DFT results

Crystal; Space group; Theory; Remark; Heat of formation [eV/atom]; measured
BaSr2LaO4; Cm; HSE06 hybrid DFT; -; -2.70; -
ordered NaBa0.5Sr0.5Bi; P-4m2, No. 115; HSE06 hybrid DFT; -; -0.82; -
Al3MoRh2; P4/mmm, No. 123; DFT-LDA; -; -0.73; -
IrMoRhW; Pmmm, No. 47; DFT-LDA; -; -0.27; -
AlHfLiPt; F-43m, No. 216; DFT (PBEsol); -; -0.89; -
Mo2Ru; I4/mmm, No. 139; DFT-LDA; -; 0.24; -
In3ScSe4Te2; Cm, No. 8; rVV10; -; -0.65; -
rubidium hexafluorozirconate; Fm-3m, No. 225; PET-MAD-S 1.6 (machine-learned potential); -; -3.66; -
Cd4Mg2SeTe5; P3m1, No. 156; PET-MAD-S 1.6 (machine-learned potential); -; -0.78; -
lithium thioantimonate; I-42m, No. 121; r2SCAN meta-GGA; -; -1.01; -
trimanganese silicide; Pm-3n, No. 223; MACE-MPA-0 (machine-learned potential); -; -0.31; Mn3Si (Fm-3m): formation enthalpy = -137 kJ/mol, or -0.356 eV/atom (298 K)
F6NiRbSb; P3, No. 143; r²SCAN+rVV10; doubtful: it relaxed to a cell whose proportions differ from the given one's by over 8%; -2.51; -
As3B3GaSb; P3m1, No. 156; DFT (PBEsol); -; 0.16; -
HfN2Ti2; Immm, No. 71; DFT (PBEsol); -; -1.68; -
MgSnSeO6; P312; r²SCAN+D3(BJ); -; -1.53; -
CaGaNi2Si; I4mm, No. 107; PET-OMat-S (machine-learned potential); -; -0.54; -
AgCl6IrLi2; P-3m1, No. 164; PET-OMat-S (machine-learned potential); -; -1.09; -
Pt2CuIn; I4/mmm; r²SCAN+SOC; -; -0.41; -
C40 vanadium disilicide; -; rMS-RPBEl; -; -0.47; formation enthalpy = -122 kJ/mol (298 K, Knudsen effusion mass spectrometry)
scandium aluminate; Pm-3m, No. 221; r2SCAN meta-GGA; -; -3.15; -
CaCd2In; Fm-3m, No. 225; r2SCAN meta-GGA; -; -0.30; -
CGe4Si3; R3m, No. 160; LAK; doubtful: it includes the strain energy of another functional's geometry; 0.36; -
BaLi2Ni3; P6/mmm, No. 191; TM; -; 0.16; -
BePb3Sn2Te6; C2/m, No. 12; DFT (PBEsol); -; -0.22; -
Cl2CuLi4N; Immm, No. 71; r2SCAN meta-GGA; -; -1.19; -
ordered Mg0.5Cd0.5GeBi2; I-4, No. 82; r2SCAN meta-GGA; doubtful: it includes the strain energy of another functional's geometry; 0.09; -
BaNa4Sb2; R-3m, No. 166; PET-OMat-S+D3(BJ) (machine-learned potential); -; -0.62; -
BrClH4O2Pb; Cm, No. 8; HSE06 hybrid DFT; -; -1.07; -
Cu2GeHgSe2Te2; Fmm2, No. 42; r²SCAN+SOC; doubtful: it includes the strain energy of another functional's geometry; -0.21; -
dimolybdenum carbide; R-3m, No. 166; DFT (PBEsol); -; -0.14; Mo2C (hexagonal, P63/mmc): formation enthalpy = -11 kcal/mol
Nb2N; P63/mmc; TM; -; -0.74; Nb2N (phase not stated): formation enthalpy = -59.9 kcal/mol (298 K)
Cu3BiS4; I-42m; HSE06 hybrid DFT; -; -0.24; -